First-principles data

When calcium tartrate (CaH₄C₄O₆) (C222₁) is calculated with r²SCAN, the mean atoms-in-molecules (AIM) basin volume for Ca is 11.7 Å³, the mean atoms-in-molecules (AIM) basin volume for H is 3.5 Å³, the mean atoms-in-molecules (AIM) basin volume for C is 5.4 Å³ and the mean atoms-in-molecules (AIM) basin volume for O is 14.8 Å³.
When Eu4AsSe3 (I4/mmm) is calculated with r²SCAN+rVV10, the volume per atom is 27.9 Å3/atom.